Computed values

La2O2(SO4) [C2/c], Ca on La's site / r2SCAN with HSE06 band edges (remark: further charges may be stable) / (2+/1+) level relative to the valence band maximum: 0.96 eV / (2+/1+) level's depth below the conduction band minimum: 5.84 eV / (1+/1−) level relative to the valence band maximum: 1.21 eV / (1+/1−) level's depth below the conduction band minimum: 5.58 eV
ZnSc2S4 [Fd-3m, no. 227], zinc-on-scandium antisite defect / DD-RSH-CAM (remark: further charges may be stable) / (1+/1−) level relative to the valence band maximum: 0.32 eV / (1+/1−) level's depth below the conduction band minimum: 1.71 eV
HgCd2SeS2 [Cmc2_1, no. 36], substitutional fluorine on the selenium site / HSE06 hybrid DFT / (1+/0) level relative to the valence band maximum: 1.38 eV / (1+/0) level's depth below the conduction band minimum: 0.01 eV
BaBi2B4O10 [P2_1/c, no. 14], substitutional potassium on the barium site / r2SCAN with HSE06 band edges (remark: further charges may be stable) / (0/1−) level relative to the valence band maximum: 0.81 eV / (0/1−) level's depth below the conduction band minimum: 3.89 eV
La2CuGaSe5 [Cmc2_1, no. 36], lanthanum-on-gallium antisite defect / r2SCAN+rVV10 with HSE06 band edges / (1+/0) level relative to the valence band maximum: 0.03 eV / (1+/0) level's depth below the conduction band minimum: 1.37 eV
MgAl2Se4 [R-3m, no. 166], hydrogen interstitial / DD-RSH-CAM / (1+/1−) level relative to the valence band maximum: 1.41 eV / (1+/1−) level's depth below the conduction band minimum: 1.27 eV
yttrium orthosilicate (Y2SiO5) [P2_1/c, no. 14], vacancy on the oxygen sublattice, site 4e at 0.29 0.07 0.34 / HSE06 hybrid DFT / (2+/0) level relative to the valence band maximum: 3.67 eV / (2+/0) level's depth below the conduction band minimum: 2.85 eV / (0/1−) level relative to the valence band maximum: 5.95 eV / (0/1−) level's depth below the conduction band minimum: 0.57 eV / (1−/2−) level relative to the valence band maximum: 6.15 eV / (1−/2−) level's depth below the conduction band minimum: 0.36 eV
GeAt4O12 [P-1], O vacancy, site 2i at 0.16 0.24 0.88 / r2SCAN with HSE06 band edges (remark: further charges may be stable) / (2+/0) level relative to the valence band maximum: 1.27 eV / (2+/0) level's depth below the conduction band minimum: 2.03 eV
rutile SnO2 [P42/mnm], F on O's site / HSE06 hybrid DFT (remark: further charges may be stable) / (1+/0) level relative to the valence band maximum: 2.82 eV / (1+/0) level's depth below the conduction band minimum: 0.03 eV
c-boron nitride, hydrogen–silicon defect pair (H_i–Si_B) / PBE0 / (2+/0) level relative to the valence band maximum: 2.86 eV
zinc-blende aluminum arsenide [F-43m, no. 216], tellurium–tellurium defect pair (Te_As–Te_As) / r2SCAN meta-GGA (remark: the host may rearrange around Te_As–Te_As(0)) / (2+/0) level relative to the valence band maximum: 1.70 eV
Li8Nb2O9 [P-1], interstitial O / r2SCAN with HSE06 band edges / (2+/1+) level relative to the valence band maximum: 1.06 eV / (2+/1+) level's depth below the conduction band minimum: 3.88 eV / (1+/0) level relative to the valence band maximum: 1.30 eV / (1+/0) level's depth below the conduction band minimum: 3.64 eV / (0/1−) level relative to the valence band maximum: 1.66 eV / (0/1−) level's depth below the conduction band minimum: 3.28 eV
LiSeF5 [Cc], Li vacancy / r2SCAN with HSE06 band edges (remark: further charges may be stable) / (0/1−) level relative to the valence band maximum: 2.66 eV / (0/1−) level's depth below the conduction band minimum: 4.50 eV
Mg4SnSe6 [Cc, no. 9], substitutional fluorine on the selenium site, site 4a at 0.12 0.27 0.29 / HSE06 hybrid DFT / (1+/1−) level relative to the valence band maximum: 1.55 eV / (1+/1−) level's depth below the conduction band minimum: 1.13 eV
alpha-quartz silica, vacancy–arsenic defect pair (V_O–As_Si) / r2SCAN meta-GGA / (0/1−) level relative to the valence band maximum: 4.57 eV
CuAu-ordered Ga2AsP, substitutional carbon on the arsenic site / r2SCAN with HSE06 band edges / (0/1−) level relative to the valence band maximum: 0.03 eV / (0/1−) level's depth below the conduction band minimum: 1.86 eV